First-principles data

At the r2SCAN meta-GGA level, CuMoTi in P4/nmm (+1.5% biaxial strain in the (100) plane, other dimensions held) shows a mean distance to the closest neighbouring atom of 2.648 angstrom, a d_min(Ti–first shell) of 2.661 angstrom and a longest Ti–neighbour distance in the first coordination sphere of 2.765 angstrom.
According to r2SCAN meta-GGA, SnInF5 in Immm (+1.5% biaxial strain in the (001) plane) has a volume of 21 A^3/atom.
At the DFT (PBEsol) level, potassium hexafluoroplumbate in P-3m1 shows a volume of 16 A^3/atom.
At the PET-MAD-S 1.6 (machine-learned potential) level, Ta3TiW4 in Cmmm shows a volume of 17 A^3/atom.